Calculated properties

| Formula | Symmetry | Theory | Remark | Energy relative to the Cmmm phase [meV/atom] |
|---|---|---|---|---|
| cubic VSi | F-43m, No. 216 | DFT-PBEsol | doubtful: it includes the strain energy of another functional's geometry | 1495 |
| orthorhombic AsTaO4 | Pnna, No. 52 | DFT-PBE | - | -171.1 |